AgAlSr6 (space group I4/mmm) was studied in r2SCAN, where its Ag-site Vzz equals 1.22 ×10²¹ V/m², its silver electric field gradient (EFG) asymmetry parameter equals 0.00, its Al-site Vzz equals 0.40 ×10²¹ V/m², its aluminum electric field gradient (EFG) asymmetry parameter equals 0.00, its magnitude of e²qQ/h at the Al site equals 1.41 MHz and its frequency of the uppermost Al NQR line equals 0.423 MHz.
Within r2SCAN, AlBaCuPd (space group R3m) is found to have a Ba-site Vzz of -17.5 ×10²¹ V/m², a barium electric field gradient (EFG) asymmetry parameter of 0.00, a magnitude of e²qQ/h at the Ba site of 99.6 MHz, a frequency of the uppermost Ba NQR line of 49.8 MHz, a Pd-site Vzz of 9.85 ×10²¹ V/m² and a palladium electric field gradient (EFG) asymmetry parameter of 0.00.
Within r2SCAN, CoRhSb2 (space group P-3m1) is found to have a Co-site Vzz of -0.95 ×10²¹ V/m², a cobalt electric field gradient (EFG) asymmetry parameter of 0.44, a magnitude of e²qQ/h at the Co site of 9.61 MHz, a frequency of the uppermost Co NQR line of 2.02 MHz, a Rh-site Vzz of -4.62 ×10²¹ V/m² and a rhodium electric field gradient (EFG) asymmetry parameter of 0.01.
YPd5Ga2 (space group Immm) was studied in r2SCAN, where its Y-site Vzz equals 5.45 ×10²¹ V/m², its yttrium electric field gradient (EFG) asymmetry parameter equals 0.94, its Ga-site Vzz equals 5.39 ×10²¹ V/m², its gallium electric field gradient (EFG) asymmetry parameter equals 0.43, its magnitude of e²qQ/h at the Ga site equals 22.3 MHz and its frequency of the uppermost Ga NQR line equals 11.5 MHz.
Within r2SCAN, BeHfS5Sr2 (space group Cmc21) is found to have a Be-site Vzz of -0.33 ×10²¹ V/m², a beryllium electric field gradient (EFG) asymmetry parameter of 0.92, a magnitude of e²qQ/h at the Be site of 0.424 MHz, a frequency of the uppermost Be NQR line of 0.239 MHz, a Hf-site Vzz of -19.1 ×10²¹ V/m² and a hafnium electric field gradient (EFG) asymmetry parameter of 0.25.
Within r2SCAN, Ge3La2PdZn4 (space group P-4m2) is found to have a La-site Vzz of -6.36 ×10²¹ V/m², a lanthanum electric field gradient (EFG) asymmetry parameter of 0.46, a magnitude of e²qQ/h at the La site of 31.7 MHz, a frequency of the uppermost La NQR line of 6.64 MHz, a Pd-site Vzz of -4.58 ×10²¹ V/m² and a palladium electric field gradient (EFG) asymmetry parameter of 0.00.
Within r2SCAN, Ti3ZnC (space group Pm-3m) is found to have a Ti-site Vzz of -12.6 ×10²¹ V/m², a titanium electric field gradient (EFG) asymmetry parameter of 0.00, a magnitude of e²qQ/h at the Ti site of 75.3 MHz, a frequency of the uppermost Ti NQR line of 16.1 MHz, a Zn-site Vzz of 0.00 ×10²¹ V/m² and a C-site Vzz of 0.00 ×10²¹ V/m².
AgAl2InSc4 (space group R-3m) was studied in r2SCAN, where its Ag-site Vzz equals 1.06 ×10²¹ V/m², its silver electric field gradient (EFG) asymmetry parameter equals 0.00, its In-site Vzz equals -1.00 ×10²¹ V/m², its indium electric field gradient (EFG) asymmetry parameter equals 0.00, its magnitude of e²qQ/h at the In site equals 18.7 MHz and its frequency of the uppermost In NQR line equals 3.12 MHz.
Within r2SCAN, Co3GeSe5 (space group P2/m) is found to have a Ge-site Vzz of 14.1 ×10²¹ V/m², a germanium electric field gradient (EFG) asymmetry parameter of 0.33, a magnitude of e²qQ/h at the Ge site of 66.7 MHz and a frequency of the uppermost Ge NQR line of 11.0 MHz.
Within r²SCAN+U, iron oxyfluoride (space group Pnma) is found to have a F-site Vzz of -4.67 ×10²¹ V/m² and a fluorine electric field gradient (EFG) asymmetry parameter of 0.54.
Within r2SCAN, alpha-potassium octahydrotriborate is found to have a K-site Vzz of 1.11 ×10²¹ V/m², a potassium electric field gradient (EFG) asymmetry parameter of 0.32, a magnitude of e²qQ/h at the K site of 1.62 MHz and a frequency of the uppermost K NQR line of 0.826 MHz.
Within r2SCAN, MnSb2Sc6 (space group P-62m) is found to have a Mn-site Vzz of 0.58 ×10²¹ V/m², a manganese electric field gradient (EFG) asymmetry parameter of 0.00, a magnitude of e²qQ/h at the Mn site of 4.61 MHz, a frequency of the uppermost Mn NQR line of 1.38 MHz, a Sb-site Vzz of 1.58 ×10²¹ V/m² and an antimony electric field gradient (EFG) asymmetry parameter of 0.00.
Within r2SCAN, AgK3Mo2O8 (space group P-3m1) is found to have an Ag-site Vzz of -5.28 ×10²¹ V/m², a silver electric field gradient (EFG) asymmetry parameter of 0.00, a Mo-site Vzz of -5.38 ×10²¹ V/m², a molybdenum electric field gradient (EFG) asymmetry parameter of 0.00, a magnitude of e²qQ/h at the Mo site of 2.86 MHz and a frequency of the uppermost Mo NQR line of 0.859 MHz.
LaSc2 (space group R-3m) was studied in r2SCAN, where its La-site Vzz equals -10.2 ×10²¹ V/m², its lanthanum electric field gradient (EFG) asymmetry parameter equals 0.00, its magnitude of e²qQ/h at the La site equals 50.6 MHz, its frequency of the uppermost La NQR line equals 10.9 MHz, its Sc-site Vzz equals 1.76 ×10²¹ V/m² and its scandium electric field gradient (EFG) asymmetry parameter equals 0.00.
CGe2ScY3 (space group Immm) was studied in r2SCAN, where its Sc-site Vzz equals -12.9 ×10²¹ V/m², its scandium electric field gradient (EFG) asymmetry parameter equals 0.01, its magnitude of e²qQ/h at the Sc site equals 68.7 MHz, its frequency of the uppermost Sc NQR line equals 14.7 MHz, its Ge-site Vzz equals -4.67 ×10²¹ V/m² and its germanium electric field gradient (EFG) asymmetry parameter equals 0.88.
Within r2SCAN, C2OS3Sc6 (space group C2/m) is found to have a C-site Vzz of 0.09 ×10²¹ V/m², a carbon electric field gradient (EFG) asymmetry parameter of 0.11, an O-site Vzz of -0.30 ×10²¹ V/m², an oxygen electric field gradient (EFG) asymmetry parameter of 0.20, a magnitude of e²qQ/h at the O site of 0.187 MHz and a frequency of the uppermost O NQR line of 0.056 MHz.